r²SCAN+rVV10 run on Ga5N4As (Imm2), on the lattice of Al5N4As finished: density of electronic states g(E) within roughly 0.2 eV on either side of the Fermi level = 0.081 states/eV per atom